Calculated properties

compound  symmetry  case  functional  remark  result
grain-boundary diffusion of Pt along the (11-21)[1-100] symmetric tilt boundary of hcp Ru  -  -  r2SCAN  this method missed its lab check  substitutional platinum energy relative to the most stable platinum state there 0.00 eV; energy of the Pt–vacancy complex on Ru sites above the most stable Pt configuration there 1.70 eV
Si0.5Ge0.5(100)-(2×1), with one H on each dimer atom  -  etch step (*Ge)(*Si)(*SiH)GeH + HF(g) → (*Ge)(*SiH)GeHF + *SiH (HF breaking the Ge-Si back bond), at the Ge that starts bonded to H at 1.54, Si at 2.40, Si at 2.46 and Ge at 2.44 Å, whose 2.40 Å bond breaks, 1.22 nm² cell  RPBE//r²SCAN+rVV10  r2SCAN+rVV10 missed its lab check on barriers; one random arrangement of the alloy  activation energy from the adsorbed state 1.78 eV; energy of the transition state with respect to the infinitely separated reactants 1.82 eV; back-reaction barrier 1.30 eV; overall reaction barrier, taken as the greatest climb from any state to one after it 1.82 eV
monoclinic hafnium oxide  -  complex formed by Si replacing Hf and Ti replacing Hf, charge -1, spin 1/2, about C1 symmetry, nucleus: Hf with 7 O at 2.06 to 2.24 Å, 3.34 Å from the atom with the most spin  PBEsol on HSE06 geometries  -  N↑ − N↓ in the atom's Voronoi cell 0.003 electrons
amorphous gallium-zinc oxide (1:1 Ga:Zn)  -  O atom (bonded to 2 Ga and 1 Zn; 3.18 Å from the defect) at an O vacancy holding one H (charge -1; as H on metal; the missing O was bonded to 2 Ga and 1 Zn; nearest metals Zn at 1.7 Å, Ga at 1.7 Å, Ga at 2.1 Å, Zn at 3.4 Å and Ga at 3.5 Å)  r2SCAN  not checked against measurements; a learned potential made the glass; metals trap two of the electrons; without the cell's charged background, about 0.2 eV higher per unit of positive charge; with the core hole its sign may differ  ΔE_B(O 1s, initial state) with respect to the pristine-film O average -0.01 eV; initial-state contribution to the O 1s binding energy shift, referenced to the same atom with no defect present -0.23 eV
amorphous indium-zinc oxide (1:2 In:Zn)  -  Zn atom (bonded to 3 O and 1 H; to 5 O without the defect; 1.73 Å from the defect) at an O vacancy holding one H (charge -1; as H on metal; the missing O was bonded to 4 Zn; nearest metals Zn at 1.7 Å, Zn at 1.7 Å, Zn at 1.9 Å, Zn at 2.3 Å and Zn at 3.2 Å)  HSE06 on r²SCAN geometries  such values missed their lab check; a learned potential made the glass; it may ionize in a larger cell; metals trap two of the electrons, and in HSE06 such forms are almost never as stable as charge +1; the sign means little, as η is near 1  ⁶⁷Zn quadrupole coupling C_Q (eQV_zz/h) -16.7 MHz
bixbyite In2O3  Ia-3  interstitial F, net spin 2 μB at charge +1 and 1 μB at charge 0  HSE06  the same atoms are lower as another defect; the host also self-traps holes; from an extrapolated curve; such barriers missed their lab check, and real ones can be far lower  classical hole capture barrier at charge 0 from the configuration coordinate diagram 0.08 eV; Marcus-theory energy barrier to hole capture, initial charge 0 0.10 eV
clean a-Al2O3 slab  -  Cl atom (bonded to Zr, and to Al of the surface; one of 2 alike) of intact adsorbed ZrCl4, θ = 0.90 nm⁻²  r²SCAN ΔSCF on r²SCAN+rVV10 geometries  its lab check passed, but had no case like this; one small patch, and a learned potential made the glass; at best metastable, as a reacted form is lower  Cl 2p3/2 core-level binding energy (CLBE, from the surface's pre-adsorption vacuum level, aligned to one measured peak) 205.37 eV
SiH3Cl(a) → SiH3(a) + Cl(a) on Si-terminated TaSi2(10-12) predosed to a coverage of 7.9 Br atoms/nm²  -  supercell area of 1.53 nm²  RPBE//rev-vdW-DF2  the layer has a lower arrangement that the search missed; the surface itself rearranges; the layer rearranges into a higher form than its reference, and a lower one may exist; may include a further rebuilding of the surface; it binds differently on the clean surface  E_TS(covered) − E_TS(clean), both relative to the gas phase 2.84 eV
titanium nitride  Fm-3m  atomic copper adsorbed on the (100) surface, Cu adsorbed in the middle of the terrace on unreconstructed vicinal (501), binding to 2 terrace Ti, 10.5 Å wide terraces, one Cu every 8.4 Å along the [010] step direction  RPBE on rescaled PBEsol geometries  not checked against measurements  ΔE vs. lowest-energy terrace site 0.00 eV
hexagonal lanthanum oxide  -  Cr replacing La, M_tot = 1 μ_B at q = +4, M_tot = 0 μ_B at q = +3  HISS  an unsure charge correction; the host also self-traps holes; such barriers missed their lab check, and real ones can be far lower  classical hole capture barrier at charge +3 from the configuration coordinate diagram 0.02 eV; Marcus-theory energy barrier to hole capture, initial charge +3 0.02 eV
CH2CHCH2(ads) → CH2CHCH(ads) + H(ads) on RhSi(011) (MnP structure, b < a < c), Si termination, Si precoverage 10.1 nm⁻²  -  supercell area of 1.58 nm²  harmonic transition-state theory on rev-vdW-DF2  this method missed its lab check on clean surfaces' barriers; the surface itself rearranges; an adsorbed state may be short-lived; the search may have missed a lower arrangement of the layer  log10(k_1/s⁻¹), forward step, T = 200 °C -4.2; log10(k_1/s⁻¹), forward step, T = 300 °C -1.1; log10(k_1/s⁻¹), forward step, T = 400 °C 1.1
α-cristobalite SiO2(101) with 4.9 single silanols per nm²  -  O atom (bonded to C and In; accepting 2 H bonds from O) of intact adsorbed InMe2(OiPr), coverage 0.61 per nm²  HSE06 ΔSCF on r²SCAN+rVV10 geometries  its lab check passed, but had no case like this; at best metastable, as a reacted form is lower  O 1s core-level binding energy (CLBE, from the surface's pre-adsorption vacuum level, aligned to one measured peak) 536.53 eV; O 1s binding energy shift relative to the substrate peak -1.42 eV
amorphous In-Ga-Zn-O (In:Ga:Zn = 1:4:1)  -  Zn atom (neighbours O at 1.93, 1.94, 2.00 and 2.00 Å; nearest metal Ga at 3.00 Å), sample 4, generated by quenching, no defect introduced  r²SCAN ΔSCF  not checked against measurements; a learned potential made the glass  Zn 2p core-level shift (CLS) from the mean Zn binding energy in the pristine film -0.29 eV
a single Au adatom on Ag(100)  -  -  RPBE  the same calculation in r2SCAN+rVV10 missed its lab check on metal adatoms  adsorption energy relative to the free atom (negative = bound) -2.321 eV
ordinary bond between two Ge atoms close to where nitrided GeO2 meets the (001) face of germanium  -  in the germanium, 1.1 Å away from interface 2  HSE06  one site in one model; a metastable level; its rebonding leaves an atom further out short of a bond; this method missed its lab check  (+2/+1) charge transition level above the Ge VBM 0.11 eV
bare GaSb(110)  -  etch step (*Sb)2(*SbF)GaF → the surface without it + GaF(g) (GaF leaving; once the site has reacted with 1 F2), 1.58 nm² cell  r²SCAN+rVV10  not checked against measurements; it's only for a move to another site  surface reaction energy before product desorption 0.89 eV
Si3H8(ads) → SiH3SiH2SiH2(ads) + H(ads) on Si-terminated PtSi(011), axes b < a < c, at an F precoverage of 5.1 nm⁻²  -  supercell area of 1.58 nm²  RPBE//rev-vdW-DF2  it binds differently on the clean surface  E_TS(covered) − E_TS(clean), both relative to the gas phase 0.52 eV
Ti(C6H6)2 on the Si-terminated TiSi2(111) slab (Strukturbericht C54, initial H adatom density 13.2 per nm²)  -  supercell area of 1.82 nm²  RPBE//rev-vdW-DF2  the same calculation in rev-vdW-DF2 missed its lab check on clean surfaces; the surface itself rearranges; the layer rearranges into a lower form than its reference; the layer has a lower arrangement that the search missed; the search may have missed a lower arrangement of the layer; may include a further rebuilding of the surface  energy of adsorption (negative = exothermic) 0.30 eV
O_i near the amorphous SiO2/amorphous InGaZnO4 interface, model 2  -  defect bonded to 2 In and 1 Zn at q = +2 and to 2 In and 1 Zn at q = -2, located in amorphous InGaZnO4 4.0 Å from interface 2  HISS  one site in one model; the defect moves or rebonds away from this site; not converged with the cell's size; its depth differs with its charge; the same calculation in HSE06 missed its lab check  effective Hubbard correlation energy U of the defect at charge 0 1.04 eV; effective Hubbard correlation energy U of the defect at charge -1 -0.66 eV
the aqueous conversion of [Ta(C2O4)3(H2O)2]⁻ (dodecahedral, singlet, ligand bound by 6 carboxyl O) to [Ta(C2HO4)(C2O4)2(OH)(H2O)]⁻ (pentagonal bipyramidal, singlet, ligand bound by 5 carboxyl O, protonated at carboxyl O)  -  balanced by liquid water; ligand, in any protonation state: oxalate  LC-ωPBE-D3(BJ)/SMD//B3LYP-D4 with no outer waters  not checked against measurements  standard Gibbs energy change (ΔG°, 25 °C) 3.6 kJ mol⁻¹
5L WSe2 stacked AbA CaC AbA BaB AbA  -  stacking notation starts at the bottom, capitals mark anions  optB86b-vdW  not checked against measurements; sensitive to the choice of valence shells  areal binding energy per interlayer interface 25.13 meV/Å²
perovskite BaZrO3 with 1 Ba replaced by Zn in a supercell of 8 formula units  -  no residual stress, S.G. P1, a ≤ b ≤ c in the pseudocubic frame  PBEsol on r²SCAN+rVV10 geometries  this method missed its lab check  electronic dielectric constant along a 4.96; electronic dielectric constant ε_∞ along b 4.86; optical dielectric constant along the c axis 4.90
unpassivated germanium (100) in the p(2×2) tilted-dimer structure  -  N atom (in C6H18HfN3; bonded to 2 C and Hf, and to Ge of the surface) of the adsorbed product of the step Hf(NMe2)3* → Hf(NMe2)2* + NMe2* (earlier: Hf(NMe2)4 dissociates at its bond to NMe2), θ = 0.78 nm⁻²  r²SCAN ΔSCF on r²SCAN+rVV10 geometries  not checked against measurements; the product may have lower forms  core-level shift (CLS) of N 1s referenced to the N atom with 2 C and one Hf as nearest neighbors in an isolated Hf(NMe2)4 molecule 1.31 eV; ΔBE_initial(N 1s) relative to N bound to 2 C and Hf in gas-phase TDMAHf 3.42 eV; N 1s BE shift, final-state part (ref. N bonded to 2 C and Hf in TDMAH gas) -2.11 eV
tantalum  Im-3m  under uniaxial tension along [111], all other stress components relaxed  r2SCAN  the structure may change to another form before the highest stress; past the first instability in r2SCAN  strain energy at 20% tensile strain 258.6 meV atom⁻¹
gaseous NH  -  name: imidogen  binary-encounter-Bethe (BEB) theory on G0W0 levels//ωB97X-D3(BJ)  not checked against measurements  total electron ionization cross section at 15 eV 0.108 Å²; total electron ionization cross section at 20 eV 0.569 Å²; total electron ionization cross section at 30 eV 1.25 Å²; total electron ionization cross section at 50 eV 1.92 Å²; total electron ionization cross section at 70 eV 2.12 Å²; total electron ionization cross section at 100 eV 2.14 Å²
4H-SiC(1-100)/SiO2 interface structure  -  Si dangling bond (backed by three C) (charge -1; at the interface; nearest its centre are Si at 0.0 Å, C at 2.0 Å and C at 2.0 Å) in a stack  PBEsol on HSE06 geometries  atoms' shifts narrowly missed their lab check; one small model of the interface  initial-state Si 2p BE with the defect minus that without it, for one atom 0.0 Å from the defect center -1.52 eV; mean initial-state C 1s core-level shift (CLS) in binding energy due to the defect for 3 atoms at 2.0 Å from its centre -0.77 eV; defect-induced initial-state Si 2p binding-energy shift averaged over 2 atoms 3.0 Å from the defect center (lower-valued of 2 site types at that distance) -0.60 eV; change in Si 2p binding energy on introducing the defect (initial-state model, single atom, higher in value of 2 kinds of site 3.0 Å from the defect centre) -0.53 eV; mean initial-state Si 2p core-level shift (CLS) in binding energy due to the defect for 3 atoms at 3.1 Å from its centre -0.57 eV; initial-state Si 2p BE with the defect minus that without it, for one atom 3.2 Å from the defect center -0.61 eV
amorphous indium-zinc oxide (1:1 In:Zn)  -  O atom (bonded to 2 In and 2 Zn; 3.89 Å from the defect) at interstitial H (charge -1; as a hydroxyl; nearest metals Zn at 2.5 Å, Zn at 2.6 Å, Zn at 2.7 Å, In at 2.9 Å and Zn at 3.2 Å)  r2SCAN  not checked against measurements; a learned potential made the glass; it may ionize in a larger cell; metals trap two of the electrons, and in HSE06 such forms are almost never as stable as charge +1; without the cell's charged background, about 0.2 eV higher per unit of positive charge; with the core hole its sign may differ  ΔE_B(O 1s, initial state) with respect to the pristine-film O average 0.15 eV; initial-state contribution to the O 1s binding energy shift, referenced to the same atom with no defect present 0.09 eV
amorphous In-Ga-Zn oxide (In:Ga:Zn = 5:1:6)  -  O atom (neighbours Zn at 2.00 Å (which has 4 O), Zn at 2.03 Å (4 O), In at 2.18 Å (6 O), In at 2.40 Å (6 O)), defect-free, quenched sample 6  r2SCAN  not checked against measurements; a learned potential made the glass  ΔE_B(O 1s, initial state) with respect to the pristine-film O average 0.02 eV
aqueous [Y(C4H5O6)(H2O)6]²⁺  -  dodecahedral, singlet, ligand bound by 1 alcohol OH and 1 carboxyl O, protonated at alcohol O, carboxyl O and coordinated alcohol O; ligand, in any protonation state: L-tartrate  B3LYP-D4/C-PCM with no outer waters  -  highest harmonic vibrational frequency 3837 cm-1
low-density amorphous InGaZnO4 (5.53 g/cm³)  -  O atom (neighbours Ga at 1.84 Å (which has 3 O), Ga at 1.84 Å (4 O), Zn at 2.04 Å (5 O); 2.45 Å from the defect) at an O vacancy with one H 2.3 Å away (charge 0; as H on metal; the missing O was bonded to 1 Ga and 2 Zn; the metals nearest to the vacant site are Ga at 1.6 Å, Zn at 2.0 Å, Zn at 2.7 Å, Ga at 3.0 Å and Ga at 3.7 Å)  HSE06 on r²SCAN geometries  a learned potential made the glass; the structure isn't a minimum in HSE06; it may ionize in a larger cell; this form is never the stable one in HSE06  local s spin magnetization inside the PAW sphere 0.005 electrons; α minus β p-electron population in the atom's PAW sphere 0.043 electrons
•As≡Ga3 center near the interface of HfO2 on GaAs(110)  -  1.2 Å into the GaAs from interface 2, the lower (110) face of GaAs against HfO2, total charge 0, reaction: As• + HF → As-F + H  LC-ωPBE  one path at one site in one model; the dangling bond's spin starts on another atom; the released atom ends up bonded, not free; an end point may not be fully relaxed; the path dips below its start; the reactants have a lower arrangement; not checked against measurements  energy of the reaction-path starting point relative to the neutral dangling bond and HF at infinite separation 0.25 eV
bare tetragonal SrTiO3(001), TiO2-ended  -  ordered monolayer of the thiol C10H5F17S (R-SH → RS* + H*, R = 1H,1H,2H,2H-perfluorodecyl, H* on a surface anion)  r²SCAN+rVV10 on rev-vdW-DF2 geometries  not checked against measurements; a small difference, which magnifies errors  differential reaction energy per molecule from 1.65 to 2.20 molecules/nm² (negative = favorable) -0.8 eV; differential reaction energy per molecule from 2.20 to 3.30 molecules/nm² (negative = favorable) -1.8 eV